Simulation summary

Within DFT-r2SCAN, intermetallic CaInGaSn (Pmmm) is found to have a density of states at the Fermi energy of 0.40 per eV per atom. Within r²SCAN+rVV10, rubidium palladium vanadium sulfide (RbPdVS4) (I4/mcm) is found to have a rigidity modulus of 9.1 GPa, an E of 23.8 GPa, a negative ratio of transverse to axial strain of 0.31, a crystallographic density D_x of 3.17 g/cm³, an inverse volume compressibility of 18.3 GPa and an elastic anisotropy (universal index) of 4.7.